isolated cobalt adatom on the (100) surface of copper subjected to 3% tensile biaxial strain; PBEsol (remark: not checked against measurements); hopping diffusion barrier E_hop along the lowest-barrier direction: 0.829 eV; barrier for replacement of a surface-layer atom by the adatom (exchange process): 0.481 eV